DFT-r2SCAN predicts that the (010) surface of Cs2WO2F4 (C2/m) (9.2 Å film) has an electron affinity (EA) of 3.43 eV. HISS gives the (010) face of Be2Zn3SSe4 (Cm, #8) (3.8 Å film) an electron affinity (EA) of 2.62 eV. DFT-HSE06 gives the (110) face of Ta4WC5 (I4/mmm, #139) (8.8 Å film) an electronic density of states near the Fermi level (within about 0.2 eV) of 0.267 states/eV per atom. DFT-r2SCAN gives Na substituting for In in wurtzite InN (P63mc) (1 in 24) a total spin moment per cell of 2 Bohr magnetons and a highest spin moment of any atom of 0.370 Bohr magnetons. vdW-DF2 gives a sheet of MgZnBi an E_vac − E_F of 4.60 eV. DFT-r2SCAN predicts that the (110) face of EuHg (Pm-3m, #221) (13.4 Å film) has an E_vac − E_F of 2.94 eV. HSE03 predicts that the (100) face of Cs2VF4 (I4/mmm, #139) (6.3 Å film) (remark: not the ground state) has a magnetic moment of 0.43 Bohr magnetons per atom. EAM (force field) predicts that CoPtCu4 (P-3m1, #164) has an incompressibility of 137 GPa. DFT-HSE06 gives Te-site Se (Se_Te) in strontium tellurite (P2_1/c, #14) (1 in 8) a theoretical largest gap near E_F of 5.161 eV and a theoretical energy of the lowest unoccupied state relative to the highest occupied state of 5.161 eV. DFT-HSE06 predicts that the (001) face of LuMoO4Cl (P-1, #2) (13.0 Å film) has an E_surf of 0.26 J/m². DFT-PBEsol predicts that the (001) face of Ra2PdO3 (Immm, #71) (6.7 Å film) has an E_surf of 0.42 J/m². DFT-r2SCAN gives Zr-site Hf (Hf_Zr) in MgZrPtAg (F-43m, #216) (1 in 8) an electronic density of states near the Fermi level (within about 0.4 eV) of 0.592 states/eV per atom. SevenNet-0 (machine-learned potential) predicts that Al-site Rh (Rh_Al) in aluminum diboride (P6/mmm, #191) (1 in 18) has an energy of substitution of -0.25 eV. PET-MAD-S 1.6+D3(BJ) (machine-learned potential) predicts that a neutral vacancy on the Ru sublattice (V_Ru) in ThRu4P12 (Im-3, #204) (34-atom cell, from the pure elements) has a defect formation energy of 5.24 eV. DFT-PBEsol predicts that Ru2BiPb3 (C2/m) has a formation energy from the elements of 0.29 eV per atom. DFT-HSE06 predicts that Pd7ZnSb2As2 (C2/m) has an electronic density of states near the Fermi level (within about 0.4 eV) of 0.345 states/eV per atom. r²SCAN+SOC predicts that the (100) face of BaZnAl3 (I-4m2, #119) (6.7 Å film) (remark: doubtful: it includes the strain energy of another functional's geometry) has an E_surf of 0.89 J/m². PET-OMat-S (machine-learned potential) gives the (110) face of Au8Ag (I4/mmm, #139) (6.1 Å film) an E_surf of 0.82 J/m². DFT-HSE06 predicts that a thin (101)-oriented layer of EuRu2As2 (about 8 Å thick) has an electronic density of states near the Fermi level (within about 0.2 eV) of 0.379 states/eV per atom, a near-E_F spin polarization of 36.68 % and a highest spin moment of any atom of 6.976 Bohr magnetons. DFT-HSE06 predicts that a neutral vacancy on the Rh sublattice (V_Rh) in Ir2RhAl3 (P4/mmm, #123) (24-atom cell) has an electronic density of states near the Fermi level (within about 0.4 eV) of 0.183 states/eV per atom. r²SCAN+rVV10 predicts that the (101) surface of Ti2Rh4Ni2B (I4/mmm) (4.4 Å film) has an E_surf of 2.63 J/m². DFT-HSE06 predicts that Sr-site Ba (Ba_Sr) in infinite-layer SrCuO2 (P4/mmm, #123) (1 in 8) has an electronic density of states near the Fermi level (within about 0.4 eV) of 0.142 states/eV per atom. DFT-HSE06 gives a neutral vacancy on the N sublattice (V_N) (site 2 of 3) in In3Al2N3As2 (Cm, #8) (30-atom cell, from the pure elements) (remark: doubtful: it includes the strain energy of another functional's geometry) a defect formation energy of 2.27 eV. AM05 gives Bi-site Ti (Ti_Bi) (3-fold site) in pilsenite (Bi4Te3) (R-3m, #166) (1 in 16) (remark: doubtful: it includes the strain energy of another functional's geometry) an energy of substitution of 1.31 eV.